Simulation summary

Calculations on ScAgSb2 (P4/nmm) with DFT-r2SCAN yield a states at the Fermi level per eV per atom of its element (Sc 3d) of 0.30, a states at the Fermi level per eV per atom of its element (Ag 4d) of 0.053, a states at the Fermi level per eV per atom of its element (Sb 5s) of 0.028 and a states at the Fermi level per eV per atom of its element (Sb 5p) of 0.35.

With DFT-r2SCAN, we obtain for Sc5SeS5 (C2/m) an absorption of a small sphere in water (400 to 700 nm) of 10 μm²/μm³ and an absorption of a small sphere in water (700 to 1350 nm) of 29 μm²/μm³.